Compound  Symmetry  System  Method  Remark  Highest-frequency Γ mode without LO–TO splitting [cm-1]
Ba₃B₂Ti₃O₁₂  P-62m  (0001) biaxial strain, ε = +1.6%  r2SCAN  without LO-TO splitting  1293